DFT results

1. gas-phase dissociation Mo(cod)(CO)2⁺ → Mo(CO)2⁺ + cod, cod: 1,5-cyclooctadiene: ωB97M-V//ωB97X-D3(BJ) (remark: not checked against measurements; far from the other functionals) energy of dissociation at 0 K 3.28 eV
2. c-Si, zirconium at a substitutional site (Zr_Si), neutral charge state, relaxed off-site Zr configuration: DFT-r2SCAN Zr off-site displacement Δr 0.89 Å
3. Ru (P6₃/mmc), H adatom on the (0001) surface, unreconstructed vicinal (011̄9) surface, close-packed A-type step (square microfacet), alternating A and B steps, average terrace width 10.5 Å, one H per 8.1 Å of step length: DFT-PBEsol (remark: not checked against measurements; the binding is too near zero to tell its sign) energetic preference for the best step site over the best terrace site (positive for accumulation at steps) -0.04 eV, change in step line energy upon H segregation from the terrace to the step edge 5 meV/Å, base-10 logarithm of the occupation of the most favourable step site relative to the most favourable terrace site (dilute Boltzmann approximation, 25 °C) -0.7, base-10 logarithm of the occupation of the most favourable step site relative to the most favourable terrace site (dilute Boltzmann approximation, 200 °C) -0.4, base-10 logarithm of the occupation of the most favourable step site relative to the most favourable terrace site (dilute Boltzmann approximation, 400 °C) -0.3
4. wz-GaN with a cation-site Lu concentration of 8.33%, (0001)-oriented film at -1% biaxial strain, single Ga₄₄Lu₄N₄₈ special quasirandom structure, lowest unconstrained polarization-switching path found for 48 formula units: DFT-r2SCAN (remark: not checked against measurements) ΔEsw (switching barrier) 105.4 meV per formula unit
5. gas-phase dissociative electron attachment e⁻ + GeEtCl → GeEt + Cl⁻: B2GP-PLYP-D3(BJ)//ωB97X-D3(BJ) (remark: not checked against measurements) thermochemical reaction threshold ΔE(0 K) 0.63 eV
6. GaAl7N8 (Cm), Zr on Ga's site, an ordered alloy, in the growth that favours it most, with chemical potentials relative to the elements of -2.88 eV for Zr and -0.27 eV for Ga: r²SCAN with HSE06 band edges (remark: not checked against measurements) formation energy at the VBM for charge state +1 -1.12 eV, formation energy at the VBM for charge state -1 8.79 eV, formation energy with the Fermi level at midgap 1.49 eV
7. indium gallium oxide (amorphous, 1 In per 1 Ga), O atom (neighbours In at 2.08 Å (which has 5 O), In at 2.14 Å (6 O), In at 2.18 Å (6 O)), melt-quench model no. 1, without defects, 1 eV smearing, energy calibration from the experimental ZnO peak position: r²SCAN with half a core hole (remark: not checked against measurements; a learned potential made the glass) O K-edge XAS peak cross-section (1st of 4 peaks) 0.76 Mb, σ_peak (O K-edge, 2nd of 4 peaks) 0.80 Mb, O K-edge absorption cross section at the 3rd of 4 peaks 1.06 Mb, maximum cross-section of the 4th of 4 peaks in the O K-edge absorption spectrum 0.47 Mb
8. amorphous mixed oxide of indium, gallium and zinc in the atomic proportions 2:1:1, O atom (bonded to 1 In and 2 Ga; 4.00 Å from the defect) at an O vacancy holding two H (charge 0; as two H on metals; the missing O was bonded to 3 In and 1 Zn; nearest metals In at 2.0 Å, In at 2.2 Å, In at 2.3 Å, Zn at 3.1 Å and Ga at 3.6 Å): DFT-r2SCAN (remark: not checked against measurements; a learned potential made the glass; with the core hole its sign may differ) initial-state O 1s core-level binding energy shift relative to the O average in the defect-free film 0.19 eV, initial-state oxygen 1s core-electron binding energy minus that of the same atom without the defect 0.00 eV
9. monoclinic (P21/c) ZrO2 with Sn on 6.25% of the cation sites, stress-free, one quasi-random Zr30Sn2O64 cell: r²SCAN+rVV10 Sn effective coordination number 6.5, mean bond length at Sn sites 2.113 Å, Zr effective coordination number 6.7, mean bond length at Zr sites 2.142 Å, O effective coordination number 3.4, mean bond length at O sites 2.141 Å
10. a free-standing (10-10) film of 6 cation layers cut from wurtzite (P63mc) AlN, 2×1 cell, with 2 HCl taken up on each face per 31 Å² cell: one-shot HSE06 on r²SCAN+rVV10 orbitals and geometries (remark: this method missed its lab check; sensitive to the arrangement of H; the k-mesh can miss a band edge) depth of the bulk valence band maximum below the average of the two surface vacuum levels 8.98 eV
11. octafluorocyclobutane adsorbed on fluorinated monoclinic HfO2(-111), with 18.3 F per nm², molecularly adsorbed at 0.76 per nm²: r²SCAN+rVV10 (remark: the surface is metastable, as it has a lower form) adsorbate net charge from Bader analysis 0.00 e, adsorbate-induced shift of the vacuum level -0.18 eV
12. H(ads) on Mo(110) predosed with Si to 14.3 atoms per nm², slab cell with a surface area of 1.12 nm²: rev-vdW-DF2 minimum adsorbate–surface H–Si distance 1.50 Å
13. (0001) surface of wurtzite CoO bearing 5.7 bridging OH groups per square nanometre, representing cobalt native oxide, reaction Mo(CO)6 → Mo(CO)5* + CO, 10 Pa gas pressure, 1.40 nm² cell: transition-state theory on r²SCAN+rVV10 (remark: this method missed its lab check on sticking probabilities) log10 of the site-normalised net rate (s⁻¹) at 150 °C, parallel reactions not considered -4.2, log10 of the site-normalised net rate (s⁻¹) at 250 °C, parallel reactions not considered -3.6, log10 of the site-normalised net rate (s⁻¹) at 350 °C, parallel reactions not considered -3.2, log10 of the site-normalised net rate (s⁻¹) at 450 °C, parallel reactions not considered -2.8
14. gas-phase dissociative ionization e⁻ + GeH(OMe)2 → Ge(OMe)2⁺ (rearranged) + H + 2 e⁻: CCSD(T)//ωB97X-D3(BJ) (remark: not checked against measurements) thermochemical reaction threshold ΔE(0 K) 10.08 eV
15. intermediate of the gas-phase ligand exchange Cu(iPr-amd) + AlH3 → CuH + AlH2(iPr-amd), singlet, with both the old and the new bonds; iPr-amd: N,N'-diisopropylacetamidinate: PBE0-D3(BJ)//ωB97X-D3(BJ) (remark: not checked against measurements) ΔH(298 K) relative to separated reactants -281.2 kJ/mol
16. VSi₂ (P6₂22), slip by 1/3[112̄0] on the (0001) plane, glide plane in the 2.11 Å interlayer gap: RPBE on r²SCAN geometries (remark: not checked against measurements) γ_usf with in-plane atomic positions held fixed and relaxation along the plane normal 2009 mJ/m²
17. SiH₂N(CH₃)₂* → N(CH₃)₂* + SiH₂* reaction on silicon-terminated PtSi(011) (axes b < a < c): rev-vdW-DF2 (remark: this method missed its lab check) forward activation barrier from the adsorbed reactant 0.54 eV
18. Ga₂O₃ with an amorphous structure, Ga atom (neighbours O at 1.90, 1.92, 1.95, 1.99 and 2.01 Å; nearest metal Ga at 2.83 Å; 4.2 Å from the defect) at interstitial H (charge 0; as H on metal; nearest metals Ga at 1.8 Å, Ga at 2.2 Å, Ga at 2.6 Å, Ga at 2.8 Å and Ga at 3.4 Å): HSE06 on r²SCAN geometries (remark: a learned potential made the glass; this method's Ga and In couplings were 30 to 70% too small in two measured radicals; the isotropic part lacks core polarization; this form is never the stable one in HSE06) Fermi contact term of the ⁶⁹Ga nucleus 8.3 MHz, principal ⁶⁹Ga hyperfine coupling constant of smallest magnitude 7.2 MHz, ⁶⁹Ga hyperfine principal value (intermediate in magnitude) 7.2 MHz, largest-magnitude ⁶⁹Ga A-tensor principal component 10.4 MHz
19. α-cristobalite SiO₂(101) slab bearing 4.9 single silanols (≡Si-OH) per square nanometer of surface, band of the O-H stretch of weakly hydrogen-bonded OH bonded to Si (the higher in wavenumber of 2 such; 2 modes per cell) at the reacting site before the step O-HfCl3* + N2H4 → O-HfCl2(NHNH2)* + HCl (earlier: HfCl4 binds at O-H and loses Cl as HCl), 1.6 nm² per periodic cell: r²SCAN+rVV10 (remark: such values missed their lab check in r2SCAN+rVV10) harmonic frequency ω of the band's lowest-frequency mode 3776 1/cm, highest harmonic frequency in the band 3783 1/cm
20. gas-phase reaction SrEt2 → SrHEt + C2H4: PBE0-D3(BJ) absolute value of the TS imaginary frequency 437 1/cm, C-H distance of the breaking bond at the TS 1.982 Å, Sr-C distance of the breaking bond at the TS 2.737 Å, forming Sr-H bond length in the transition state 2.191 Å
21. gas-phase dissociative electron attachment e⁻ + Zr(NHMe)(OMe)3 → Zr(OMe)3⁻ + NHMe: PBE0-D3(BJ)//ωB97X-D3(BJ) (remark: not checked against measurements) thermochemical reaction threshold ΔE(0 K) 3.52 eV
22. wurtzite Al0.75Sc0.25N with Ge on 12.5% of the cation sites and compensating vacancies on 4.17% of the cation sites, stress-free, one quasi-random Al28Sc12Ge6N48 cell, uniform polarization reversal through the layered hexagonal structure: DFT-PBEsol (remark: not checked against measurements) ΔEsw (switching barrier) 118.5 meV per formula unit, energy of the switched state referenced to the as-built state, dopants staying on the same sites 7.6 meV per formula unit, Ps = ΔP/2 along the c axis 111.9 μC cm⁻²
23. dissociation of TiClBr₃ into TiBr₃ and Cl in the gas phase: ωB97M-V//ωB97X-D3(BJ) (remark: not checked against measurements; unsure, as CCSD(T) disagrees) BDE(0 K) 3.60 eV
24. SiCl₃F_ads → SiCl₂F_ads + Cl_ads on silicon-terminated Mo₃Si(110): harmonic transition-state theory on rev-vdW-DF2 (remark: this method missed its lab check on barriers; DFT didn't follow the whole path) base-10 logarithm of the forward reaction rate constant in s⁻¹ at 200 °C 9.8, base-10 logarithm of the forward reaction rate constant in s⁻¹ at 300 °C 10.2, base-10 logarithm of the forward reaction rate constant in s⁻¹ at 400 °C 10.4, log10 of the reverse reaction rate per site in s⁻¹ at unit coverages and 300 °C 0.7, log10 of the fraction of gas-phase collisions with the surface that lead to reaction at 300 °C -2.7
25. a single Al adatom on Al(111) with Ge in a quarter of its top layer: transition-state theory on RPBE with r²SCAN+rVV10's prefactor (remark: not checked against measurements; the added element's arrangement is assumed) rate constant k_hop(25 °C) per path, easiest direction 5.5e+10 s⁻¹, rate constant k_hop(100 °C) per path, easiest direction 1.3e+11 s⁻¹
26. fluorite CeO₂, fluorine interstitial defect (Fᵢ): DD-RSH-CAM (remark: the guest may have taken a host atom's site) r_min(F–Ce), charge state q = +3 2.43 Å, r_min(F–Ce), charge state q = +1 2.32 Å
27. amorphous Si₃N₄ with 4.3×10¹⁴ cm⁻² NH₂ and 4.3×10¹⁴ cm⁻² NH, reaction N-H* + Ti(NMe2)4 → N-Ti(NMe2)3* + HNMe2 (Ti(NMe2)4 = tetrakis(dimethylamido)titanium) at a full inhibitor layer of acetylacetone (enol) (bound by Hacac + NH2* → C5H7O2* + NH3; 3.4 per nm²), less one molecule per cell,, 10 Pa gas pressure, 1.16 nm² cell: transition-state theory on r²SCAN+rVV10 (remark: not checked against measurements; a higher saddle may lie on the way; from a constrained structure, not a true saddle; its edge-sharing tetrahedra may be unusually reactive; one patch of a glass that a learned potential made; the slab has a lower form; with estimated vibrations) log10 of the site-normalised net rate (s⁻¹) at 150 °C, parallel reactions not considered -27.2, log10 of the site-normalised net rate (s⁻¹) at 250 °C, parallel reactions not considered -22.8, log10 of the site-normalised net rate (s⁻¹) at 350 °C, parallel reactions not considered -19.8
28. CH₃CH_ads → CH₃C_ads + H_ads on silicon-terminated NbSi₂(101̄2): harmonic transition-state theory on optB88-vdW//rev-vdW-DF2 (remark: the same calculation in rev-vdW-DF2 missed its lab check on barriers) base-10 logarithm of the forward reaction rate constant in s⁻¹ at 200 °C 8.6, base-10 logarithm of the forward reaction rate constant in s⁻¹ at 300 °C 9.4, base-10 logarithm of the forward reaction rate constant in s⁻¹ at 400 °C 10.0, log10 of the reverse reaction rate per site in s⁻¹ at unit coverages and 300 °C 6.9
29. NaCl-type ZrAs, structure optimized with r2SCAN: HSE06 + Boltzmann transport with a constant mean free path (remark: not checked against measurements; the lattice has imaginary phonons at 295 K in one or more functionals) three-axis-averaged transverse orbital Δρ/ρ(0) at Bℓ = 100 T nm (ℓ the mean free path) 0.41 %, three-axis-averaged transverse orbital Δρ/ρ(0) at Bℓ = 1000 T nm (ℓ the mean free path) 13 %, longitudinal orbital magnetoresistance Δρ/ρ at Bℓ = 100 T nm, averaged over three axes 0.14 %, longitudinal orbital magnetoresistance Δρ/ρ at Bℓ = 1000 T nm, averaged over three axes 3.1 %
30. Ir (Fm3̄m), strained along the (110) plane normal, no lateral cell relaxation: DFT-r2SCAN true tensile stress at 1.2% strain 8.10 GPa, true tensile stress at 3% strain 18.4 GPa, true tensile stress at 6% strain 31.2 GPa, true tensile stress at 9% strain 39.6 GPa
31. substitutional Ga on the Al site at the 180° domain wall lying in the (112̄0) plane of wurtzite AlN, (11-20) armchair IDB, defect in the 0 charge state, 107 Å² of wall per defect, wall constrained to stay flat while moving: r²SCAN on r²SCAN+rVV10 geometries (remark: not checked against measurements) activation energy for the domain wall to step through the defect (easier direction) 2.054 eV, energy barrier for the domain wall to step through the defect in the harder direction 2.054 eV, maximum cumulative energy rise as the domain wall passes the defect, easier direction 2.168 eV, highest overall energy barrier for domain-wall motion past the defect in the harder direction 2.168 eV, domain-wall motion barrier without the defect, for the same wall area 2.048 eV
32. (Ga, W) co-doped TiO₂ in the α-PbO₂ structure (2 Ga and 1 W on Ti sites per 8 f.u.), stress-free, lowest-energy arrangement identified: DFT-PBEsol (remark: the same calculation in r2SCAN+rVV10 missed its lab check; these methods wrongly put other TiO2 phases below rutile; the α-PbO2-type cell's phonons weren't tested) energy difference ΔE relative to the rutile structure -30.3 meV per formula unit